First-principles data

formula  space group  system  theory  remark  result  expt.
NiAu  C2/m  -  EAM (force field)  -  V/N 14.0 Å³/atom  -
3R-CaSi2(10-11) surface  R-3m  19.4 Å film  DFT (PBEsol)  -  mean nearest-neighbor separation 2.589 angstrom; z_max − z_min of the slab's atomic positions 17.00 angstrom; shortest interatomic distance 2.352 angstrom  -
ordered PbSe0.5S0.5  P4/mmm  -  WC  -  compression modulus 56 GPa  -
hcp Al  P63/mmc  (11-20) surface, 21.5 Å film  DFT (PBEsol)  -  electronic DOS in a window of about ±0.2 eV centered on the Fermi energy 0.455 states/eV per atom  -
GaAlNP(11-20) surface  R3m  5.3 Å film  DFT (PBE)  -  EA 4.61 eV  -
NbNiAl2(100) surface  I-4m2  3.8 Å film  DFT (PBEsol)  -  work function Φ 3.98 eV  -
α-cristobalite GeO2  P41212  (100) surface, 10.0 Å film  PBE0@PBE  -  theoretical Eg 5.88 eV  bulk GeO2 (rutile, P42/mnm): band gap = 4.6 eV
marcasite RuP2  -  -  DFT (PBEsol)  -  compression modulus 208 GPa  -
hexagonal ReB2  P6_3/mmc  P on the B site (P_B), 1 in 16  SevenNet-0 (machine-learned potential)  -  substitutional energy 0.88 eV  -
IrPtGeSi  Pm  Zn on the Pt site (Zn_Pt) (10-fold site), under -1.5% of biaxial strain in the (001) plane (on the ordered crystal's own axes), 25% Zn  DFT (PBE)  -  cell length a 5.458 angstrom; length of lattice vector b 3.585 angstrom; unit cell dimension c 6.287 angstrom; mean distance between the dopant and its 10 nearest neighbours 2.689 angstrom; relative change in mean atomic volume -0.307 %  -
Zr2N2S  P63/mmc  (11-20) surface, 5.4 Å film  DFT-LDA  -  EA 5.07 eV  -
IrNi2Au  Pmmm  (110) surface, 6.5 Å film  DFT (PBE)  -  work function Φ 5.20 eV  -
Mg6CdZnO8  P4/mmm  neutral Cd-on-Mg antisite defect (Cd_Mg) (site 1 of 3), 32-atom cell, from the pure elements  DFT (PBE)  -  formation enthalpy 3.82 eV  -
Sn3S3Te2Se  -  isolated sheet  SevenNet-l3i5 (machine-learned potential)  doubtful: the cell and its end members may not have kept one structure  mixing energy relative to isostructural SnSSe and SnSTe sheets 3.618 meV atom⁻¹  -
ordered AlP0.75As0.25  R3m  -  SevenNet-l3i5 (machine-learned potential)  without LO-TO splitting  top zone-centre optical mode 423 1/cm  -
RuPt  C2/m  -  DFT (r2SCAN)  doubtful: it includes the strain energy of another functional's geometry  alloy formation energy referenced to the P63/mmc phases of ruthenium and platinum 68.57 meV atom⁻¹  -